{"compound": "Hf₆PtSn", "space_group": "#148", "method": "SOGGA11", "remark": "doubtful: it includes the strain energy of another functional's geometry", "energy relative to the ordered P-3 structure [meV per atom]": 36.92}